First-principles data

Within r2SCAN+rVV10 with HSE06 band edges, cubic CoGa(111)/rhombohedral RbHoO2(0001) (remark: this method failed a lab check: a barrier's change between two metals on one substrate; 4f levels left out) is found to have an electron barrier of 4.34 eV and a hole barrier of 0.72 eV. a Mo0.5W0.5S2/MoS2 heterobilayer was studied in HSE06 with r2SCAN's spin-orbit shift, where its calculated lower sheet's gap equals 2.074 eV and its calculated upper sheet's gap equals 2.051 eV. Ta on InGaAs2(001) was studied in r2SCAN with HSE06 band edges (remark: this method failed a lab check: a barrier's change between two contacts on one III–V crystal; this method failed a lab check: a barrier's change between two nitrides or other such compounds on Si or Ge), where its electron barrier equals -0.03 eV and its hole barrier equals 0.55 eV. Within HSE06 + spin-orbit coupling, Ge/Si0.71875Ge0.21875Sn0.0625 on Si0.25Ge0.75(001) is found to have an electron barrier from the first layer into the second of -0.406 eV, a hole barrier from the first layer into the second of 0.495 eV, a calculated first layer's gap of 0.704 eV and a calculated second layer's gap of 0.793 eV. Within dielectric-dependent PBE0, a film of a-In2O3 on 4H-SiC (remark: a learned potential made the glass) is found to have a calculated insulator gap of 2.353 eV. Within r2SCAN+rVV10, P-4m2 HgCdTe2(100) [zincblende (110)] on F-43m LiZnP(110) is found to have a work of separation of 0.43 J/m², a shortest distance across of 2.53 Å and an interface dipole of 0.63 eV. the ZrSi2/Ge(110) contact was studied in r2SCAN meta-GGA, where its interface energy equals 0.46 J/m². Within r2SCAN with HSE06 band edges, the MoSi2/Si(111) contact, with Be segregated at the interface (remark: this method failed its lab check) is found to have an electron barrier of 0.68 eV and a hole barrier of 0.44 eV.